First-principles data

crystal & case & method & remark & In 3d core-level shift (CLS) from the mean In binding energy in the pristine film [eV] \\
\hline
low-density a-InGaZnO$_4$ (ρ = 5.53 g/cm³) & In atom (neighbours O at 2.06, 2.13, 2.14, 2.19 and 2.22 Å; nearest metal Ga at 3.00 Å; 3.96 Å from the defect) at an O vacancy (charge +2; the missing O was bonded to 3 In and 1 Ga; nearest metals In at 1.7 Å, Ga at 2.5 Å, In at 2.5 Å, In at 2.6 Å and Zn at 3.0 Å) & HSE06 ΔSCF on r2SCAN geometries & not checked against measurements; a learned potential made the glass; includes a lasting rearrangement of the glass; without the cell's charged background, about 0.2 eV higher per unit of positive charge & 0.21 \\